Calculated properties

We ran PW91 on ZrSn<sub>3</sub>Si<sub>4</sub>S<sub>2</sub>O<sub>14</sub> in Pm (remark: doubtful: it includes the strain energy of another functional's geometry) and found that its energy of mixing ΔE<sub>mix</sub> (reference states: Zr<sub>2</sub>Si<sub>2</sub>SO<sub>7</sub> and Sn<sub>2</sub>Si<sub>2</sub>SO<sub>7</sub>, both in space group Cm) is -15.23 meV atom⁻¹.